First-principles data

aurous chloride (AuCl) (space group I41/amd, #141) by r2SCAN+rVV10 → density 7.95 g/cm³, energy above competing phases 10 meV/atom, cohesive energy 2.87 eV/atom [observed: density = 7.8 g/cm³ (293 K, pycnometry), cohesive energy = 526 kJ/mol, or 2.73 eV per atom (heats of formation)]
Cl6SnZn (space group P312, #149) by r2SCAN+rVV10 → density 3.71 g/cm³, cohesive energy 2.84 eV/atom
GaO6TaTi (space group P42nm, #102) by PBE+D3 → density 6.72 g/cm³
antifluorite sodium monosulfide by r2SCAN → density 1.88 g/cm³, energy above competing phases -602 meV/atom, cohesive energy 2.98 eV/atom [observed: density = 1.856 g/cm³ (cubic, 287 K), cohesive energy = 2.94 eV per atom (heats of formation)]